Calculated properties

When tetragonal Li$_{2}$PtAu$_{5}$ (I4/mmm, no. 139) is calculated with DFT (r2SCAN), the plasma frequency ω$_{p}$ is 6.05 eV, the RMS Fermi velocity is 9.96 ×10⁵ m/s, the interconnect figure of merit ρλ is 14.4 ×10⁻¹⁶ Ω m², the minimum plasma frequency is 6.01 eV, the maximum plasma frequency is 6.12 eV and the product of bulk resistivity and mean free path (ρ$_{0λ}$) along the optimal axis is 14.4 ×10⁻¹⁶ Ω m².
We ran DFT (r2SCAN) on orthorhombic Mg$_{5}$Ag$_{6}$Au (Immm, no. 71) and found that its formation energy is -0.20 eV per atom.
We ran r2SCAN+U+rVV10 on Mn2(OH)2BrCl (P3m1) and found that its volume is 14.0 Å3/atom.
When orthorhombic Cr$_{2}$FeC$_{2}$ (Cmcm, no. 63) is calculated with DFT (r2SCAN), the average net Bader charge per Cr atom is 1.04 e, the average net Bader charge per Fe atom is 0.74 e and the average net Bader charge per C atom is -1.42 e.
We ran DFT (r2SCAN) on tetragonal Li$_{2}$RhPtCd$_{2}$In$_{2}$ (P$\bar{4}$m2, no. 115) and found that its real part of the dielectric constant at a wavelength of 633 nm is -6.9 and its imaginary part of the dielectric function at 633 nm is 6.7.
We ran DFT (r2SCAN) on Ba2PdCuSn4 (Amm2) and found that its volume is 27.7 Å3/atom.
When monoclinic K$_{2}$DyTmSe$_{4}$ (P2/m, no. 10) is calculated with r2SCAN+rVV10, the DOS effective mass m$_{d}$* of the conduction band is 1.1 m0, the effective density of states in the conduction band at room temperature is 3.1e+19 cm⁻³, the energy distance from the lowest conduction band to the next is 0.01 eV, the hole effective mass m$_{p}$* is 0.68 m0, the hole DOS mass m$_{dh}$ is 1.3 m0 and the valence band effective density of states N$_{v}$ at room temperature is 3.8e+19 cm⁻³.
When TiTa3Fe8 (R3m) is calculated with DFT (r2SCAN), the second-order elastic constant C$_{11}$ is 333 GPa, the second-order elastic constant C$_{12}$ is 121 GPa, the second-order elastic constant C$_{13}$ is 101 GPa, the second-order elastic constant C$_{33}$ is 333 GPa, the second-order elastic constant C$_{44}$ is 93.5 GPa and the second-order elastic constant C$_{14}$ is -17.3 GPa.
We ran r2SCAN+rVV10 on rhombohedral KNa$_{2}$PuI$_{6}$ (R3, no. 146) and found that its formation energy is -1.47 eV per atom.
We ran hybrid DFT (HSE06) on triclinic NiFe$_{3}$V$_{2}$(PO$_{4}$)$_{6}$ (P1, no. 1) and found that its theoretical smallest valence-to-conduction band separation at the same k-point is 1.86 eV.
We ran DFT (r2SCAN) on tetragonal Mg$_{6}$AuSn (P4/mmm, no. 123) and found that its plasma frequency ω$_{p}$ is 6.44 eV, its RMS Fermi velocity is 9.86 ×10⁵ m/s, its interconnect figure of merit ρλ is 12.4 ×10⁻¹⁶ Ω m², its minimum plasma frequency is 6.38 eV, its maximum plasma frequency is 6.56 eV and its product of bulk resistivity and mean free path (ρ$_{0λ}$) along the optimal axis is 12.0 ×10⁻¹⁶ Ω m².
When orthorhombic Ti$_{2}$NbMn$_{2}$ (Cmcm, no. 63) is calculated with DFT (r2SCAN), the bulk resistivity times mean free path along the axis where the product is largest is 30.0 ×10⁻¹⁶ Ω m² and the current spin polarization is -6 %.
We ran DFT (r2SCAN) on hexagonal Zr$_{6}$RuAs$_{2}$ (P$\bar{6}$2m, no. 189) and found that its average Bader volume of Zr is 17.1 Å^3, its average Bader volume of Ru is 25.6 Å^3 and its average Bader volume of As is 25.4 Å^3.
We ran DFT (r2SCAN) on tetragonal CuAuZn$_{2}$ (I$\bar{4}$m2, no. 119) and found that its 3d-projected electron count per Cu site in the occupied bands is 9.8, its Cu 3d-band center vs. E$_{F}$ (occupied states) is -3.02 eV, its 5d-projected electron count per Au site in the occupied bands is 9.8, its Au 5d-band center vs. E$_{F}$ (occupied states) is -5.42 eV, its 3d-projected electron count per Zn site in the occupied bands is 10 and its Zn 3d-band center vs. E$_{F}$ (occupied states) is -7.78 eV.
We ran DFT (r2SCAN) on orthorhombic Cd$_{7}$P$_{10}$ (Fdd2, no. 43) and found that its valence-band separation E$_{v1}$ − E$_{v2}$ is 0.18 eV.
When monoclinic K$_{2}$NpSnSe$_{4}$ (P2/m, no. 10) is calculated with r2SCAN+rVV10, the net magnetic moment μ is 0.00 μB per atom.
We ran DFT (r2SCAN) on monoclinic HoScO$_{2}$Se (P2$_{1}$/m, no. 11) and found that its average net Bader charge per Ho atom is 2.10 e, its average net Bader charge per Sc atom is 2.03 e, its average net Bader charge per O atom is -1.38 e and its average net Bader charge per Se atom is -1.37 e.
We ran r2SCAN+rVV10 on tetragonal CaAs$_{4}$ (P4$_{1}$2$_{1}$2, no. 92) and found that its principal component of the electric field gradient at the calcium site is 3.68 ×10²¹ V/m², its calcium electric field gradient (EFG) asymmetry parameter is 0.07, its size of the Ca NMR quadrupolar coupling C$_{Q}$ is 3.63 MHz and its highest ν$_{NQR}$(Ca) is 0.778 MHz.
When Y2Ru5InB2 (P4/mbm) is calculated with DFT (r2SCAN), the bulk resistivity times mean free path along the axis where the product is largest is 21.3 ×10⁻¹⁶ Ω m².
We ran r2SCAN+rVV10 on monoclinic NaPb$_{2}$YBr$_{8}$ (P2/m, no. 10) and found that its first-neighbor distance r(Y–Br) is 2.80 Å, its first-neighbor distance r(Pb–Br) is 2.92 Å and its first-neighbor distance r(Na–Br) is 2.94 Å.
When tetragonal Rh$_{3}$ZnIn$_{2}$ (P4/mmm, no. 123) is calculated with DFT (r2SCAN), the imaginary part of the interband dielectric function at 0.5 eV is 26, the imaginary part of the interband dielectric function at 0.75 eV is 21, the imaginary part of the interband dielectric function at 1 eV is 23, the imaginary part of the interband dielectric function at 1.25 eV is 22, the imaginary part of the interband dielectric function at 1.5 eV is 22 and the imaginary part of the interband dielectric function at 2 eV is 19.
We ran r2SCAN+U on triclinic Ba$_{2}$Cu$_{2}$FeF$_{12}$ (P$\bar{1}$, no. 2) and found that its second-order elastic constant C$_{45}$ is -4.3 GPa, its second-order elastic constant C$_{46}$ is 0.8 GPa and its second-order elastic constant C$_{56}$ is 0.1 GPa.
When tetragonal Mg$_{6}$ZnVO$_{8}$ (P4/mmm, no. 123) is calculated with r2SCAN+U, the ΔE$_{hull}$ is 54 meV per atom and the crystal density is 4.27 g/cm^3.
When Nb2Zn2Al (Cmmm) is calculated with DFT (r2SCAN), the NN Zn–Zn separation is 2.46 Å, the first-neighbor distance r(Zn–Al) is 2.58 Å and the NN Nb–Nb separation is 2.72 Å.